Relaxed structures from a DFT study of Si3H8 adsorbed on Si-terminated NiSi2(111) precovered with 15.6 Ni per nm²

They can include metastable forms and reference structures, such as a clean host or a free molecule. Learned potentials proposed many of the starting structures, and made any amorphous part.

A slab (H8Ni54Si75), relaxed in rev-vdW-DF2 with the first 54 atoms held:
137
Lattice="11.5344 0 0 -5.7672 9.9891 0 0 0 30" pbc="T T F"
Si 0 2.22 6
Si 3.845 2.22 6
Si 7.69 2.22 6
Si -1.922 5.55 6
Si 1.922 5.55 6
Si 5.767 5.55 6
Si -3.845 8.879 6
Si 0 8.879 6
Si 3.845 8.879 6
Ni 1.922 1.11 6.785
Ni 5.767 1.11 6.785
Ni 9.612 1.11 6.785
Ni 0 4.44 6.785
Ni 3.845 4.44 6.785
Ni 7.69 4.44 6.785
Ni -1.922 7.769 6.785
Ni 1.922 7.769 6.785
Ni 5.767 7.769 6.785
Si 0 0 7.57
Si 3.845 0 7.57
Si 7.69 0 7.57
Si -1.922 3.33 7.57
Si 1.922 3.33 7.57
Si 5.767 3.33 7.57
Si -3.845 6.659 7.57
Si 0 6.659 7.57
Si 3.845 6.659 7.57
Si 1.922 1.11 9.139
Si 5.767 1.11 9.139
Si 9.612 1.11 9.139
Si 0 4.44 9.139
Si 3.845 4.44 9.139
Si 7.69 4.44 9.139
Si -1.922 7.769 9.139
Si 1.922 7.769 9.139
Si 5.767 7.769 9.139
Ni 0 0 9.924
Ni 3.845 0 9.924
Ni 7.69 0 9.924
Ni -1.922 3.33 9.924
Ni 1.922 3.33 9.924
Ni 5.767 3.33 9.924
Ni -3.845 6.659 9.924
Ni 0 6.659 9.924
Ni 3.845 6.659 9.924
Si 0 2.22 10.709
Si 3.845 2.22 10.709
Si 7.69 2.22 10.709
Si -1.922 5.55 10.709
Si 1.922 5.55 10.709
Si 5.767 5.55 10.709
Si -3.845 8.879 10.709
Si 0 8.879 10.709
Si 3.845 8.879 10.709
Si -1.907 3.321 12.285
Si 1.937 3.324 12.284
Si 5.78 3.32 12.286
Si -3.831 6.654 12.293
Si 0.017 6.654 12.281
Si 3.854 6.652 12.281
Si -5.757 9.979 12.287
Si -1.905 9.979 12.287
Si 1.937 9.981 12.287
Ni 0.017 2.209 13.039
Ni 3.857 2.208 13.039
Ni 7.705 2.217 13.037
Ni -1.902 5.539 13.035
Ni 5.774 5.538 13.035
Ni 1.936 5.551 13.043
Ni -3.83 8.883 13.05
Ni 0.02 8.865 13.049
Ni 3.852 8.863 13.049
Si 5.789 1.097 13.918
Si 9.618 1.097 13.915
Si 0.02 4.428 13.937
Si 3.852 4.428 13.94
Si 7.704 4.44 13.92
Si -1.91 7.76 13.926
Si 5.784 7.759 13.925
Si 1.936 1.11 13.974
Si 1.934 7.77 13.98
Si -0.011 2.196 15.371
Si 3.883 2.192 15.374
Si 7.708 2.236 15.396
Si -1.891 5.527 15.38
Si 5.768 5.527 15.38
Si 1.938 5.565 15.372
Si -3.826 8.889 15.403
Si 0.001 8.87 15.402
Si 3.873 8.865 15.4
Ni 5.82 1.099 16.157
Ni 9.601 1.093 16.155
Ni 0.052 4.413 16.196
Ni 3.834 4.413 16.198
Ni 7.709 4.448 16.161
Ni -1.918 7.741 16.168
Ni 5.805 7.744 16.166
Ni 1.938 1.125 16.253
Ni 1.941 7.78 16.262
Ni -0.035 2.197 17.572
Ni 3.908 2.192 17.575
Ni 7.707 2.228 17.623
Ni -1.887 5.524 17.591
Ni 5.763 5.525 17.59
Ni 1.938 5.578 17.575
Ni -3.823 8.919 17.62
Ni -0.006 8.884 17.619
Ni 3.88 8.884 17.615
Si 1.94 3.296 17.75
Si -3.827 6.66 18.06
Si 0.011 6.666 18.121
Si 3.87 6.667 18.117
Si 1.939 9.963 18.119
Si 0.042 0.011 18.246
Si -1.904 3.332 18.242
Si 5.782 3.33 18.23
Si 3.839 0.013 18.278
Ni 5.793 1.101 18.721
Ni 9.623 1.1 18.72
Ni 0.077 4.431 18.738
Ni 3.801 4.433 18.738
Ni 7.704 4.461 18.707
Ni -1.918 7.754 18.709
Ni 5.796 7.757 18.705
Ni 1.937 1.219 18.871
Ni 1.94 7.727 18.89
Si 1.939 4.563 20.176
H 0.093 4.545 20.252
H 3.79 4.567 20.251
H 1.971 8.268 20.344
H 1.883 0.799 20.359
Si 1.946 2.335 21.049
Si 1.934 6.755 21.095
H 0.738 2.129 21.914
H 3.174 2.104 21.878
H 0.714 6.984 21.931
H 3.144 6.969 21.952

A slab (H8Ni54Si75), relaxed in rev-vdW-DF2 with the first 54 atoms held:
137
Lattice="11.5344 0 0 -5.7672 9.9891 0 0 0 30" pbc="T T F"
Si 0 2.22 6
Si 3.845 2.22 6
Si 7.69 2.22 6
Si -1.922 5.55 6
Si 1.922 5.55 6
Si 5.767 5.55 6
Si -3.845 8.879 6
Si 0 8.879 6
Si 3.845 8.879 6
Ni 1.922 1.11 6.785
Ni 5.767 1.11 6.785
Ni 9.612 1.11 6.785
Ni 0 4.44 6.785
Ni 3.845 4.44 6.785
Ni 7.69 4.44 6.785
Ni -1.922 7.769 6.785
Ni 1.922 7.769 6.785
Ni 5.767 7.769 6.785
Si 0 0 7.57
Si 3.845 0 7.57
Si 7.69 0 7.57
Si -1.922 3.33 7.57
Si 1.922 3.33 7.57
Si 5.767 3.33 7.57
Si -3.845 6.659 7.57
Si 0 6.659 7.57
Si 3.845 6.659 7.57
Si 1.922 1.11 9.139
Si 5.767 1.11 9.139
Si 9.612 1.11 9.139
Si 0 4.44 9.139
Si 3.845 4.44 9.139
Si 7.69 4.44 9.139
Si -1.922 7.769 9.139
Si 1.922 7.769 9.139
Si 5.767 7.769 9.139
Ni 0 0 9.924
Ni 3.845 0 9.924
Ni 7.69 0 9.924
Ni -1.922 3.33 9.924
Ni 1.922 3.33 9.924
Ni 5.767 3.33 9.924
Ni -3.845 6.659 9.924
Ni 0 6.659 9.924
Ni 3.845 6.659 9.924
Si 0 2.22 10.709
Si 3.845 2.22 10.709
Si 7.69 2.22 10.709
Si -1.922 5.55 10.709
Si 1.922 5.55 10.709
Si 5.767 5.55 10.709
Si -3.845 8.879 10.709
Si 0 8.879 10.709
Si 3.845 8.879 10.709
Si -1.911 3.321 12.285
Si 1.939 3.32 12.292
Si 5.779 3.327 12.287
Si -3.831 6.651 12.287
Si 0.014 6.653 12.285
Si 3.862 6.654 12.281
Si -5.754 9.976 12.281
Si -1.914 9.98 12.287
Si 1.937 9.98 12.284
Ni 0.009 2.206 13.036
Ni 3.868 2.206 13.05
Ni 7.698 2.212 13.038
Ni -1.904 5.539 13.037
Ni 1.939 5.548 13.036
Ni 5.779 5.551 13.049
Ni -3.841 8.868 13.049
Ni 0.011 8.876 13.038
Ni 3.866 8.867 13.043
Si 1.937 1.103 13.927
Si 9.619 1.1 13.938
Si 0.021 4.427 13.918
Si 3.858 4.431 13.927
Si 7.701 4.441 13.915
Si -1.918 7.759 13.915
Si 1.935 7.768 13.938
Si 5.786 1.099 13.972
Si 5.787 7.758 13.983
Si -0.002 2.205 15.38
Si 3.875 2.202 15.404
Si 7.697 2.238 15.37
Si -1.891 5.531 15.393
Si 5.775 5.534 15.403
Si 1.934 5.558 15.38
Si -3.827 8.88 15.403
Si -0.012 8.863 15.37
Si 3.878 8.86 15.375
Ni 1.937 1.117 16.169
Ni 9.604 1.082 16.196
Ni 0.031 4.422 16.16
Ni 3.846 4.423 16.169
Ni 7.722 4.454 16.154
Ni -1.919 7.734 16.154
Ni 1.942 7.79 16.196
Ni 5.806 1.087 16.251
Ni 5.801 7.75 16.265
Ni -0.005 2.201 17.59
Ni 3.901 2.187 17.622
Ni 7.712 2.26 17.57
Ni -1.901 5.537 17.62
Ni 5.785 5.517 17.619
Ni 1.936 5.563 17.59
Ni -0.024 8.838 17.57
Ni -3.808 8.879 17.619
Ni 3.889 8.853 17.578
Si 7.684 0.003 17.747
Si 1.949 3.314 18.073
Si 3.873 6.635 18.127
Si -3.846 6.66 18.14
Si -5.732 9.976 18.126
Si -1.899 3.316 18.208
Si 0.024 6.645 18.209
Si 3.892 0 18.26
Si 5.79 3.288 18.261
Ni 1.94 1.113 18.708
Ni 9.598 1.052 18.739
Ni 0.039 4.417 18.707
Ni 3.85 4.423 18.708
Ni 7.709 4.435 18.72
Ni -1.909 7.754 18.719
Ni 1.964 7.81 18.739
Ni 5.886 1.041 18.868
Ni 5.751 7.778 18.892
H 2.098 7.751 20.25
Si 3.018 9.356 20.17
H 9.716 0.969 20.25
H 6.219 7.509 20.349
H 5.526 1.242 20.359
Si 6.857 0.481 21.048
Si 4.912 8.263 21.101
H 7.278 1.645 21.893
H 4.494 7.101 21.948
H 5.71 9.207 21.947
H 0.295 9.523 21.896

A slab (H8Ni54Si75), relaxed in rev-vdW-DF2 with the first 54 atoms held:
137
Lattice="11.5344 0 0 -5.7672 9.9891 0 0 0 30" pbc="T T F"
Si 0 2.22 6
Si 3.845 2.22 6
Si 7.69 2.22 6
Si -1.922 5.55 6
Si 1.922 5.55 6
Si 5.767 5.55 6
Si -3.845 8.879 6
Si 0 8.879 6
Si 3.845 8.879 6
Ni 1.922 1.11 6.785
Ni 5.767 1.11 6.785
Ni 9.612 1.11 6.785
Ni 0 4.44 6.785
Ni 3.845 4.44 6.785
Ni 7.69 4.44 6.785
Ni -1.922 7.769 6.785
Ni 1.922 7.769 6.785
Ni 5.767 7.769 6.785
Si 0 0 7.57
Si 3.845 0 7.57
Si 7.69 0 7.57
Si -1.922 3.33 7.57
Si 1.922 3.33 7.57
Si 5.767 3.33 7.57
Si -3.845 6.659 7.57
Si 0 6.659 7.57
Si 3.845 6.659 7.57
Si 1.922 1.11 9.139
Si 5.767 1.11 9.139
Si 9.612 1.11 9.139
Si 0 4.44 9.139
Si 3.845 4.44 9.139
Si 7.69 4.44 9.139
Si -1.922 7.769 9.139
Si 1.922 7.769 9.139
Si 5.767 7.769 9.139
Ni 0 0 9.924
Ni 3.845 0 9.924
Ni 7.69 0 9.924
Ni -1.922 3.33 9.924
Ni 1.922 3.33 9.924
Ni 5.767 3.33 9.924
Ni -3.845 6.659 9.924
Ni 0 6.659 9.924
Ni 3.845 6.659 9.924
Si 0 2.22 10.709
Si 3.845 2.22 10.709
Si 7.69 2.22 10.709
Si -1.922 5.55 10.709
Si 1.922 5.55 10.709
Si 5.767 5.55 10.709
Si -3.845 8.879 10.709
Si 0 8.879 10.709
Si 3.845 8.879 10.709
Si -1.909 3.315 12.287
Si 1.938 3.327 12.291
Si 5.779 3.326 12.291
Si -3.837 6.648 12.283
Si 0.02 6.647 12.282
Si 3.86 6.655 12.28
Si -5.758 9.98 12.286
Si -1.91 9.982 12.273
Si 1.939 9.978 12.287
Ni 0.014 2.21 13.047
Ni 3.859 2.203 13.047
Ni 7.703 2.209 13.048
Ni -1.907 5.533 13.032
Ni 1.947 5.553 13.049
Ni -3.831 8.872 13.033
Ni 0.011 8.871 13.033
Ni 5.773 5.552 13.05
Ni 3.859 8.861 13.054
Si 9.626 1.086 13.935
Si 0.037 4.439 13.919
Si 3.859 4.425 13.935
Si 7.684 4.439 13.92
Si -1.909 7.748 13.923
Si 1.933 1.109 13.957
Si 5.785 1.107 13.958
Si 1.938 7.762 13.964
Si 5.778 7.762 13.964
Si -3.822 8.882 15.339
Si 0.005 8.882 15.339
Si 0.002 2.229 15.393
Si 3.862 2.202 15.392
Si 7.719 2.231 15.395
Si -1.903 5.495 15.357
Si 1.987 5.56 15.42
Si 5.736 5.561 15.422
Si 3.859 8.828 15.417
Ni 1.93 1.113 16.229
Ni 5.803 1.11 16.23
Ni 9.632 1.053 16.173
Ni 3.866 4.397 16.185
Ni 0.076 4.457 16.159
Ni 7.658 4.463 16.16
Ni -1.904 7.713 16.181
Ni 1.911 7.778 16.235
Ni 5.816 7.776 16.235
Ni -3.805 8.857 17.512
Ni -0.009 8.857 17.512
Ni 0.004 2.24 17.605
Ni 3.862 2.212 17.608
Ni 7.717 2.241 17.608
Ni -1.904 5.461 17.551
Ni 2.021 5.59 17.66
Ni 5.701 5.586 17.663
Ni 3.861 8.774 17.656
Si 0.038 6.618 17.94
Si 7.689 6.615 17.936
Si -1.906 9.975 17.939
Si 1.963 9.987 17.945
Si 5.763 9.987 17.943
Si 1.945 3.303 18.174
Si 5.781 3.298 18.198
Si -1.903 3.309 18.364
Si 3.862 6.7 18.555
Ni 9.63 1.066 18.689
Ni 0.042 4.449 18.697
Ni 7.684 4.449 18.699
Ni -1.907 7.691 18.683
Ni 1.927 0.989 18.791
Ni 5.796 0.984 18.792
Ni 3.861 4.422 18.753
Ni 1.809 7.862 18.891
Ni 5.914 7.86 18.891
H -1.906 7.032 20.115
H 2.134 1.229 20.272
H 5.644 1.242 20.274
H 1.072 7.951 20.317
H 6.647 7.956 20.318
Si -4.069 9.423 20.445
Si 0.26 9.42 20.447
Si -1.905 8.477 20.911
H -4.857 9.813 21.663
H 1.047 9.803 21.667
H -1.907 7.748 22.227

A slab (H8Ni54Si75), relaxed in rev-vdW-DF2 with the first 54 atoms held:
137
Lattice="11.5344 0 0 -5.7672 9.9891 0 0 0 30" pbc="T T F"
Si 0 2.22 6
Si 3.845 2.22 6
Si 7.69 2.22 6
Si -1.922 5.55 6
Si 1.922 5.55 6
Si 5.767 5.55 6
Si -3.845 8.879 6
Si 0 8.879 6
Si 3.845 8.879 6
Ni 1.922 1.11 6.785
Ni 5.767 1.11 6.785
Ni 9.612 1.11 6.785
Ni 0 4.44 6.785
Ni 3.845 4.44 6.785
Ni 7.69 4.44 6.785
Ni -1.922 7.769 6.785
Ni 1.922 7.769 6.785
Ni 5.767 7.769 6.785
Si 0 0 7.57
Si 3.845 0 7.57
Si 7.69 0 7.57
Si -1.922 3.33 7.57
Si 1.922 3.33 7.57
Si 5.767 3.33 7.57
Si -3.845 6.659 7.57
Si 0 6.659 7.57
Si 3.845 6.659 7.57
Si 1.922 1.11 9.139
Si 5.767 1.11 9.139
Si 9.612 1.11 9.139
Si 0 4.44 9.139
Si 3.845 4.44 9.139
Si 7.69 4.44 9.139
Si -1.922 7.769 9.139
Si 1.922 7.769 9.139
Si 5.767 7.769 9.139
Ni 0 0 9.924
Ni 3.845 0 9.924
Ni 7.69 0 9.924
Ni -1.922 3.33 9.924
Ni 1.922 3.33 9.924
Ni 5.767 3.33 9.924
Ni -3.845 6.659 9.924
Ni 0 6.659 9.924
Ni 3.845 6.659 9.924
Si 0 2.22 10.709
Si 3.845 2.22 10.709
Si 7.69 2.22 10.709
Si -1.922 5.55 10.709
Si 1.922 5.55 10.709
Si 5.767 5.55 10.709
Si -3.845 8.879 10.709
Si 0 8.879 10.709
Si 3.845 8.879 10.709
Si -1.909 3.325 12.28
Si 1.938 3.322 12.278
Si 5.776 3.329 12.295
Si -3.836 6.649 12.283
Si 0.015 6.644 12.285
Si 3.862 6.644 12.294
Si -5.752 9.981 12.28
Si -1.913 9.986 12.286
Si 1.938 9.983 12.281
Ni 0.02 2.216 13.034
Ni 7.704 2.214 13.038
Ni -1.915 5.538 13.04
Ni -3.837 8.869 13.04
Ni 0.019 8.873 13.029
Ni 3.86 8.872 13.039
Ni 3.847 2.217 13.052
Ni 1.935 5.527 13.051
Ni 5.79 5.547 13.069
Si 5.763 1.107 13.911
Si 9.63 1.106 13.931
Si 1.932 7.743 13.911
Si -1.903 7.765 13.9
Si 1.943 1.091 13.957
Si 0.005 4.444 13.957
Si 3.874 4.441 13.957
Si 7.697 4.434 13.975
Si 5.78 7.755 13.975
Si 0.045 2.229 15.338
Si 3.843 2.236 15.416
Si 7.667 2.195 15.359
Si 1.949 5.511 15.415
Si -1.938 5.568 15.376
Si -3.82 8.834 15.376
Si 3.827 8.849 15.358
Si 0.027 8.875 15.369
Si 5.814 5.558 15.468
Ni -1.872 7.777 16.143
Ni 1.956 1.049 16.226
Ni 5.737 1.089 16.152
Ni 9.641 1.103 16.184
Ni 7.724 4.399 16.249
Ni -0.02 4.466 16.225
Ni 3.902 4.451 16.206
Ni 1.912 7.718 16.151
Ni 5.769 7.786 16.25
Ni 0.047 2.228 17.503
Ni 7.646 2.189 17.547
Ni 3.811 8.832 17.546
Ni 3.814 2.231 17.645
Ni 1.928 5.491 17.645
Ni -1.938 5.607 17.583
Ni -3.789 8.81 17.582
Ni 0.025 8.874 17.587
Si 9.615 3.305 17.699
Ni 5.87 5.59 17.734
Si 5.765 9.973 17.693
Si 3.856 0.009 18.097
Si 0.029 6.633 18.112
Si 5.818 3.352 18.25
Si 3.905 6.661 18.236
Si 1.933 9.977 18.165
Si 1.9 3.297 18.317
Si -3.82 6.655 18.453
Ni 5.772 1.107 18.696
Ni 9.643 1.107 18.678
Ni 3.873 4.439 18.728
Ni 1.939 7.749 18.695
Ni -1.871 7.782 18.709
Ni 1.829 0.999 18.804
Ni -0.128 4.384 18.804
Ni 7.884 4.351 18.886
Ni 5.799 7.953 18.887
H 9.041 0.749 20.08
H 1.908 1.339 20.282
H 8.326 3.787 20.334
H 0.196 4.299 20.285
H 5.552 8.618 20.341
Si 0.628 0.065 20.516
Si -1.543 3.814 20.516
Si 10.268 1.472 20.939
H -1.599 4.694 21.731
H -4.409 9.575 21.736
H 9.555 1.057 22.199

A slab (H8Ni54Si75), relaxed in rev-vdW-DF2 with the first 54 atoms held:
137
Lattice="11.5344 0 0 -5.7672 9.9891 0 0 0 30" pbc="T T F"
Si 0 2.22 6
Si 3.845 2.22 6
Si 7.69 2.22 6
Si -1.922 5.55 6
Si 1.922 5.55 6
Si 5.767 5.55 6
Si -3.845 8.879 6
Si 0 8.879 6
Si 3.845 8.879 6
Ni 1.922 1.11 6.785
Ni 5.767 1.11 6.785
Ni 9.612 1.11 6.785
Ni 0 4.44 6.785
Ni 3.845 4.44 6.785
Ni 7.69 4.44 6.785
Ni -1.922 7.769 6.785
Ni 1.922 7.769 6.785
Ni 5.767 7.769 6.785
Si 0 0 7.57
Si 3.845 0 7.57
Si 7.69 0 7.57
Si -1.922 3.33 7.57
Si 1.922 3.33 7.57
Si 5.767 3.33 7.57
Si -3.845 6.659 7.57
Si 0 6.659 7.57
Si 3.845 6.659 7.57
Si 1.922 1.11 9.139
Si 5.767 1.11 9.139
Si 9.612 1.11 9.139
Si 0 4.44 9.139
Si 3.845 4.44 9.139
Si 7.69 4.44 9.139
Si -1.922 7.769 9.139
Si 1.922 7.769 9.139
Si 5.767 7.769 9.139
Ni 0 0 9.924
Ni 3.845 0 9.924
Ni 7.69 0 9.924
Ni -1.922 3.33 9.924
Ni 1.922 3.33 9.924
Ni 5.767 3.33 9.924
Ni -3.845 6.659 9.924
Ni 0 6.659 9.924
Ni 3.845 6.659 9.924
Si 0 2.22 10.709
Si 3.845 2.22 10.709
Si 7.69 2.22 10.709
Si -1.922 5.55 10.709
Si 1.922 5.55 10.709
Si 5.767 5.55 10.709
Si -3.845 8.879 10.709
Si 0 8.879 10.709
Si 3.845 8.879 10.709
Si -1.909 3.326 12.276
Si 1.935 3.325 12.282
Si 5.778 3.321 12.283
Si 3.856 6.649 12.283
Si -3.829 6.651 12.291
Si 0.016 6.652 12.295
Si -5.754 9.982 12.29
Si -1.907 9.977 12.279
Si 1.931 9.977 12.288
Ni 0.009 2.228 13.035
Ni 3.857 2.203 13.034
Ni 7.707 2.217 13.034
Ni 5.773 5.539 13.041
Ni -3.82 8.875 13.046
Ni 3.851 8.859 13.046
Ni -1.907 5.532 13.053
Ni 1.945 5.54 13.054
Ni 0.006 8.877 13.054
Si 1.912 1.101 13.936
Si 5.791 1.099 13.944
Si 9.637 1.086 13.9
Si -1.903 7.747 13.948
Si 1.913 7.766 13.941
Si 5.791 7.776 13.917
Si 0.025 4.448 13.969
Si 3.857 4.417 13.957
Si 7.698 4.438 13.954
Si 3.837 2.153 15.34
Si 7.76 2.201 15.348
Si -0.012 2.249 15.37
Si -1.904 5.513 15.412
Si 1.968 5.57 15.406
Si 5.757 5.59 15.368
Si 3.836 8.822 15.405
Si -3.783 8.877 15.405
Si -0.021 8.889 15.435
Ni 9.669 1.043 16.142
Ni 1.864 1.106 16.2
Ni 5.829 1.126 16.204
Ni 3.872 4.365 16.224
Ni 7.664 4.437 16.218
Ni 0.069 4.469 16.242
Ni -1.892 7.713 16.199
Ni 1.879 7.774 16.191
Ni 5.818 7.814 16.162
Ni 3.832 2.09 17.514
Ni 7.771 2.174 17.532
Si 5.78 3.309 17.464
Ni -0.041 2.229 17.579
Ni -1.932 5.487 17.636
Ni 2.019 5.559 17.633
Ni 5.735 5.604 17.563
Ni 3.827 8.804 17.631
Ni -3.772 8.911 17.635
Ni -0.04 8.953 17.686
Si 1.991 3.336 17.791
Si 5.781 9.958 18.004
Si -3.827 6.636 18.134
Si 0.018 6.628 18.12
Si 1.896 9.987 18.216
Si 9.58 3.331 18.312
Si 3.85 0.03 18.51
Si 3.868 6.585 18.48
Ni 9.627 1.069 18.672
Ni -1.905 7.742 18.73
Ni 1.91 7.756 18.734
Ni 5.8 7.769 18.703
Ni 1.854 1.199 18.787
Ni 5.784 1.331 18.842
Ni 0.053 4.361 18.779
Ni 7.536 4.351 18.765
Ni 4.035 4.255 18.86
Si 5.829 3.459 20.124
H 1.773 1.19 20.306
Si 0.992 2.844 20.305
H 7.492 4.018 20.267
H 0.141 4.453 20.295
H 5.979 1.818 20.367
Si 3.061 3.805 20.906
H 0.023 2.313 21.319
H 5.796 3.716 21.602
H 3.681 2.737 21.765
H 2.919 5.026 21.774
